Calculated properties

crystal	symmetry	case	functional	remark	substitution energy [eV]
Ga₄NP₂As	Cm, No. 8	C dopant on a N site, 1 in every 4 substituted	vdW-DF3-opt2	doubtful: it includes the strain energy of another functional's geometry	1.84
La₂Au₄CuGa₃	P-4m2, No. 115	Ni dopant on an Au site (site 2 of 3), 1 in every 16 substituted	r2SCAN meta-GGA	doubtful: it includes the strain energy of another functional's geometry	0.54